Computed values

With rev-vdW-DF2, we obtain for AlBN$_2$ [Pmmn, No. 59] (at 2 GPa) a frequency of the lowest Γ-point optical mode (negative values denote imaginary frequencies) of -357.6 cm-1.

Calculations on InAlN$_2$ [P4/mmm, No. 123] with SCAN yield a frequency of the lowest Γ-point optical mode (negative values denote imaginary frequencies) of -84.30 cm-1.

With PET-MAD-S 1.6 (machine-learned potential), we obtain for rhombohedral GeSe [R3m] (+1% biaxial strain in the (0001) plane) (remark: doubtful: it relaxed to a cell whose proportions differ from the given one's by over 8%) a frequency of the lowest Γ-point optical mode (negative values denote imaginary frequencies) of 118.8 cm-1.

With DFT (PBEsol), we obtain for Sc2InN3 [Immm] a frequency of the lowest Γ-point optical mode (negative values denote imaginary frequencies) of 135.2 cm-1.

Calculations on anti-Ruddlesden-Popper Sr4P2O [I4/mmm] with DFT (PBEsol) yield a frequency of the lowest Γ-point optical mode (negative values denote imaginary frequencies) of 49.64 cm-1.

With Stillinger-Weber (force field), we obtain for Hg5Se2Te3 [R3m] (+1% biaxial strain in the (001) plane) a frequency of the lowest Γ-point optical mode (negative values denote imaginary frequencies) of 22.43 cm-1.

With rVV10, we obtain for GeBi4Te7 [P-3m1] (at 4 GPa) a frequency of the lowest Γ-point optical mode (negative values denote imaginary frequencies) of 23.65 cm-1.

Calculations on Fe$_2$CoPd [P2/m, No. 10] with EAM (force field) yield a frequency of the lowest Γ-point optical mode (negative values denote imaginary frequencies) of 76.60 cm-1.

With DFT (PBEsol), we obtain for β-tin nitride a frequency of the lowest Γ-point optical mode (negative values denote imaginary frequencies) of 35.06 cm-1.

Calculations on PbGe3Se8 [Cmmm] with PET-OMat-S (machine-learned potential) yield a frequency of the lowest Γ-point optical mode (negative values denote imaginary frequencies) of -96.13 cm-1.

With PBE+D3(BJ), we obtain for In₈TeSSe₆ [R3m, No. 160] (-3% biaxial strain parallel to (0001)) a frequency of the lowest Γ-point optical mode (negative values denote imaginary frequencies) of 37.79 cm-1.

Calculations on SiGe [R-3m] (+1% biaxial strain in the (0001) plane) with GFN1-xTB (tight binding) yield a frequency of the lowest Γ-point optical mode (negative values denote imaginary frequencies) of 69.96 cm-1.

With PET-OMAD-S (machine-learned potential), we obtain for NbWAl6 [P4/mmm] a frequency of the lowest Γ-point optical mode (negative values denote imaginary frequencies) of 115.2 cm-1.

Calculations on AuInSn [F-43m, No. 216] with DFT (PBEsol) yield a frequency of the lowest Γ-point optical mode (negative values denote imaginary frequencies) of 118.8 cm-1.

With SevenNet-l3i5 (machine-learned potential), we obtain for W$_2$PdNi [Pmmm, No. 47] a frequency of the lowest Γ-point optical mode (negative values denote imaginary frequencies) of 43.06 cm-1.

Calculations on HfNb$_2$CN$_2$ [P3m1, No. 156] with PET-OMat-S (machine-learned potential) yield a frequency of the lowest Γ-point optical mode (negative values denote imaginary frequencies) of 108.4 cm-1.